MS-PBEl run on rhombohedral LuLiTe₂ (space group #166) (remark: doubtful: it includes the strain energy of another functional's geometry) finished: formation energy from the elements = -1.28 eV/atom
r2SCAN run on CaNi2O5 (space group Pmmn) finished: formation energy from the elements = -1.39 eV/atom
PBEsol run on rhombohedral Sr₂CsO₆I (space group #146) (remark: doubtful: two programs disagree under PBEsol) finished: formation energy from the elements = -1.82 eV/atom
HSE06 run on monoclinic AlZnMg₃ (space group #12) (remark: doubtful: it includes the strain energy of another functional's geometry) finished: formation energy from the elements = 0.02 eV/atom
SevenNet-0 (machine-learned potential) run on rhombohedral Bi₄Ga₃AlCd₄Te₄ (space group #160) finished: formation energy from the elements = -0.22 eV/atom
r2SCAN+SOC run on tetragonal TiBa₂Se₄ (space group #139) (remark: doubtful: it includes the strain energy of another functional's geometry) finished: formation energy from the elements = -1.91 eV/atom
PBEsol run on SrCo4RhP2 (space group Immm) finished: formation energy from the elements = -0.53 eV/atom
TM run on orthorhombic Ti₂Zr₄BSb₂ (space group #38) (remark: doubtful: it includes the strain energy of another functional's geometry) finished: formation energy from the elements = -0.72 eV/atom